Calculated properties

Formula  Symmetry  Case  Theory  Result
TiMoN  Imma  +1% uniaxial strain along [010]  GGA-PBEsol  unit cell dimension a 4.141 Å; lattice parameter b 4.296 Å; cell length c 7.985 Å; mass per unit volume 7.380 g/cm^3; mean nearest-neighbour (NN) spacing 2.021 Å; minimum distance from N to its nearest neighbors 1.987 Å
SiGe  Imm2  -1.5% biaxial strain in the (100) plane  PET-OMAD-S (machine-learned potential)  mean atomic volume 20.8 Å^3/atom
RuAl2  I4/mmm  +1% uniaxial strain along [100]  SCAN  min. optical phonon freq. at Γ (imag. as negative) 254.4 1/cm
ordered In0.5Ga0.5N  P3m1, No. 156  -3% biaxial strain in the (11-20) plane  PET-OMAD-S (machine-learned potential)  mean atomic volume 13.0 Å^3/atom
ordered TiSi0.75Ge0.25  P2/m, No. 10  +2% biaxial strain in the (100) plane  PET-OMAD-S (machine-learned potential)  E_strain 5.253 meV per atom; average in-plane normal stress (+ tensile, − compressive) 2.712 GPa
ThB12  Fm-3m, No. 225  at 10 GPa  GGA-PBEsol  N(E) within ~0.4 eV of E_F 0.125 states/eV per atom
HfTi4N5  I4/m  -4.5% biaxial strain in the (100) plane, other dimensions held  rev-vdW-DF2  N(E) within ~0.2 eV of E_F 0.397 states/eV per atom
LuCu2InO4  P-3m1, No. 164  -  r²SCAN+D3(BJ)  compression modulus 141 GPa